DFT results

Calculations on a Ga atom (bonded to 4 O at 1.82 to 1.90 Å) (the higher in coupling of 2 such) in amorphous gallium zinc oxide with an atomic Ga:Zn ratio of 2:1 (melt-quench model no. 4, without defects) with LAK on r²SCAN geometries (remark: such values missed their lab check; a learned potential made the glass) yield a ⁷¹Ga quadrupole coupling constant (C_Q) of -15.9 MHz.

With r²SCAN with semicore states, we obtain for a Ga atom (bonded to 4 O at 1.82 to 1.86 Å) in amorphous indium gallium oxide with an atomic In:Ga ratio of 1:5 (melt-quench model no. 4, without defects) (remark: such values missed their lab check; a learned potential made the glass) a ⁷¹Ga quadrupole coupling constant (C_Q) of 29.5 MHz.

With LAK on r²SCAN geometries, we obtain for a Ga atom (bonded to 4 O; 3.80 Å from the defect) at an O vacancy (charge +2; the missing O was bonded to 4 In; nearest metals In at 2.0 Å, In at 2.3 Å, In at 2.3 Å, In at 2.4 Å and Ga at 3.8 Å) in amorphous In-Ga-Zn oxide (In:Ga:Zn = 2:3:1) (remark: such values missed their lab check; a learned potential made the glass; includes a lasting rearrangement of the glass) a ⁷¹Ga quadrupole coupling constant (C_Q) of -10.5 MHz.

Calculations on a Ga atom (bonded to 4 O; to 5 O without the defect; 2.30 Å from the defect) at an O vacancy (charge +2; the missing O was bonded to 1 Ga and 3 Zn; nearest metals Zn at 2.1 Å, Ga at 2.3 Å, Zn at 2.5 Å, Zn at 2.7 Å and Zn at 2.9 Å) in amorphous Ga-Zn oxide (Ga:Zn = 1:2) with r2SCAN meta-GGA (remark: such values missed their lab check; a learned potential made the glass; includes a lasting rearrangement of the glass) yield a ⁷¹Ga quadrupole coupling constant (C_Q) of 27.3 MHz and an EFG asymmetry parameter η of 0.60.

Calculations on a Ga atom (bonded to 4 O at 1.82 to 1.90 Å) in Ga₂O₃ in the amorphous phase (melt-quench model no. 7, without defects) with LAK on r²SCAN geometries (remark: such values missed their lab check; a learned potential made the glass) yield a ⁷¹Ga quadrupole coupling constant (C_Q) of 20.2 MHz.

With LAK on r²SCAN geometries, we obtain for a Ga atom (bonded to 4 O; 3.33 Å from the defect) at interstitial H (charge -1; as a hydroxyl; nearest metals Ga at 2.4 Å, Ga at 2.5 Å, In at 2.5 Å, Ga at 3.3 Å and Ga at 3.5 Å) in amorphous In-Ga-Zn oxide (In:Ga:Zn = 1:4:1) (remark: such values missed their lab check; a learned potential made the glass; the structure isn't a minimum in HSE06; metals trap two of the electrons, and in HSE06 such forms are almost never as stable as charge +1; includes a lasting rearrangement of the glass) a ⁷¹Ga quadrupole coupling constant (C_Q) of 19.4 MHz.

With LAK on r²SCAN geometries, we obtain for a Ga atom (bonded to 5 O; 2.12 Å from the defect) at an O vacancy (charge 0; the missing O was bonded to 1 Ga and 3 Zn; nearest metals Zn at 1.7 Å, Zn at 1.7 Å, Zn at 1.9 Å, Ga at 2.1 Å and Ga at 3.3 Å) in amorphous 1:3:6 indium-gallium-zinc oxide (remark: such values missed their lab check; a learned potential made the glass) a ⁷¹Ga quadrupole coupling constant (C_Q) of 17.7 MHz.

With HSE06 on r²SCAN geometries, we obtain for a Ga atom (bonded to 5 O; 3.52 Å from the defect) at interstitial H (charge -1; as H on metal; nearest metals In at 1.8 Å, Ga at 1.9 Å, Ga at 2.6 Å, In at 2.7 Å and Ga at 3.2 Å) in amorphous indium gallium oxide with an atomic In:Ga ratio of 1:2 (remark: such values missed their lab check; a learned potential made the glass; usually not the lowest form at this charge) a ⁷¹Ga quadrupole coupling constant (C_Q) of -11.1 MHz.

Calculations on a Ga atom (bonded to 5 O at 1.85 to 2.20 Å) in amorphous gallium zinc oxide with an atomic Ga:Zn ratio of 5:1 (melt-quench model no. 4, without defects) with LAK on r²SCAN geometries (remark: such values missed their lab check; a learned potential made the glass) yield a ⁷¹Ga quadrupole coupling constant (C_Q) of 19.6 MHz.

With LAK on r²SCAN geometries, we obtain for a Ga atom (bonded to 5 O; 3.07 Å from the defect) at an O vacancy (charge 0; the missing O was bonded to 2 In and 1 Ga; nearest metals Ga at 1.6 Å, In at 1.9 Å, In at 2.6 Å, Ga at 3.1 Å and In at 3.6 Å) in amorphous indium gallium oxide with an atomic In:Ga ratio of 2:1 (remark: such values missed their lab check; a learned potential made the glass) a ⁷¹Ga quadrupole coupling constant (C_Q) of -11.9 MHz.

Calculations on a Ga atom (bonded to 4 O; 3.86 Å from the defect) at an O vacancy (charge +2; the missing O was bonded to 2 In, 1 Ga and 1 Zn; nearest metals Zn at 2.2 Å, Ga at 2.3 Å, In at 2.5 Å, In at 2.5 Å and Ga at 3.2 Å) in amorphous 4:1:1 indium-gallium-zinc oxide with HSE06 on r²SCAN geometries (remark: such values missed their lab check; a learned potential made the glass; includes a lasting rearrangement of the glass) yield a ⁷¹Ga quadrupole coupling constant (C_Q) of 10.7 MHz.

Calculations on a Ga atom (bonded to 4 O; 3.60 Å from the defect) at an O vacancy (charge 0; the missing O was bonded to 2 Ga and 1 Zn; nearest metals Ga at 1.5 Å, Ga at 1.5 Å, Zn at 2.1 Å, Zn at 3.0 Å and Zn at 3.4 Å) in amorphous Ga-Zn oxide (Ga:Zn = 1:5) with r2SCAN meta-GGA (remark: such values missed their lab check; a learned potential made the glass) yield a ⁷¹Ga quadrupole coupling constant (C_Q) of 14.3 MHz and an EFG asymmetry parameter η of 0.40.